Simulation summary

We ran PBE on InAlAsN [Pmm2] (+1.5% biaxial strain in the (001) plane) and found that its mean atomic volume is 19.0 Å3/atom.
We ran PBE on ordered Ba0.5Sr0.5ZrO3 [Fm-3m, no. 225] (P = 8 GPa) and found that its mean atomic volume is 14.1 Å3/atom.